Q: What does PBEsol give for La4SbP2S (P2/m)?
A: The formation enthalpy is -1.65 eV/atom.

Task: estimate the r2SCAN result for orthorhombic CuBiO2 (Pma2).
Answer: formation enthalpy -0.77 eV/atom

Task: estimate the HSE06 result for NiPtCu3 (Imm2) (remark: doubtful: it includes the strain energy of another functional's geometry).
Answer: formation enthalpy -0.02 eV/atom

Task: estimate the PBEsol result for Heusler TiRu2Al (Fm-3m).
Answer: formation enthalpy -0.74 eV/atom